Calculated properties

| compound | case | theory | remark | result |
|---|---|---|---|---|
| model SiOCH: methylated a-SiO₂, 2.8 Si-CH₃ nm⁻², 1.4 OH nm⁻² | H2 adsorbed on a full inhibitor layer of (dimethylamino)dimethyl(octyl)silane (bound by SiMe2(nOct)(NMe2) + H* → SiC10H23* + C2H7N; 0.7 per nm²), lateral cell area: 1.45 nm² | r2SCAN+rVV10 | one patch of a glass that a learned potential made; the slab may have a lower form | change in the cell's dipole moment on adsorption (positive if its positive end points outward) 0.01 e Å; zero-point correction to the adsorption energy 0.06 eV; harmonic entropy of adsorption (250 °C, 1 bar) -75 J/(mol K) |
| W (110), bare | reaction C6H5S* + H2 → PhSH + H* at a full inhibitor layer of benzenethiol (bound by PhSH → C6H5S* + ½ H2; 2.0 per nm²), A = 1.48 nm², P = 10 Pa | transition-state theory on optB88-vdW//r2SCAN+rVV10 | r2SCAN+rVV10 missed its lab check on layers' densities and losses; a lower path may exist; the loss may only thin the layer; the products lie above the transition state | log10 of the net rate per site in s⁻¹, ignoring competing reactions (150 °C) -32.6; log10 of the net rate per site in s⁻¹, ignoring competing reactions (250 °C) -23.6; log10 of the net rate per site in s⁻¹, ignoring competing reactions (350 °C) -18.3; log10 of the net rate per site in s⁻¹, ignoring competing reactions (450 °C) -14.5 |
| bare TiN(100) | reaction [C7H5O2]* + MoCl5 → Cl* + [C7H5O2]MoCl4* at a full inhibitor layer of benzoic acid (bound by PhCOOH → C7H5O2* + ½ H2; 5.6 per nm²), 1.78 nm² cell | rev-vdW-DF2//r2SCAN+rVV10 | not checked against measurements; from a constrained structure, not a true saddle; its electronic state is in doubt | transition-state energy (relative to the separated reactants) 8.03 eV |
| amorphous HfO2 with 6.7 OH per nm² | reaction [C4H9S]* + ZrCl4 → Cl* + [C4H9S]ZrCl3 at a full inhibitor layer of butanethiol (bound by BuSH + OH* → C4H9S* + H2O; 3.3 per nm²), less one molecule per cell,, 1.19 nm² cell, gas at 10 Pa | transition-state theory on ωB97M-V//r2SCAN+rVV10 | not checked against measurements; from a constrained structure, not a true saddle; one patch of a glass that a learned potential made; the separated products may be too high; with estimated vibrations | log10 of the net rate per site in s⁻¹, ignoring competing reactions (150 °C) -7.0; log10 of the net rate per site in s⁻¹, ignoring competing reactions (250 °C) -1.5; log10 of the net rate per site in s⁻¹, ignoring competing reactions (350 °C) 1.7 |
| Cu(100) with 0.5 ML Cl in fourfold hollows, c(2×2) | reaction Ru(tmm)(CO)3 → Ru(tmm)(CO)2* + CO* (and then CO leaves to the gas; Ru(tmm)(CO)3 = tricarbonyl(trimethylenemethane)ruthenium), A = 1.01 nm², P = 10 Pa | transition-state theory on rev-vdW-DF2//r2SCAN+rVV10 | this method missed its lab check on sticking probabilities; a higher saddle may lie on the way; an upper limit | log10 of the net rate per site in s⁻¹, ignoring competing reactions (150 °C) -20.0; log10 of the net rate per site in s⁻¹, ignoring competing reactions (250 °C) -16.1; log10 of the net rate per site in s⁻¹, ignoring competing reactions (350 °C) -13.5; log10 of the net rate per site in s⁻¹, ignoring competing reactions (450 °C) -11.6 |
| bare Ru(0001) | bis(ethylcyclopentadienyl)ruthenium adsorbed on a full inhibitor layer of CF3C2H4SH (bound by CF3C2H4SH → C3H4SF3* + ½ H2; 5.7 per nm²), less one molecule per cell,, 1.57 nm² cell | transition-state theory on rev-vdW-DF2//r2SCAN+rVV10 | not checked against measurements; the reference layer relaxed to a lower form; with estimated vibrations | log10 of the rate constant of molecular desorption in s⁻¹ (150 °C) 12.1 |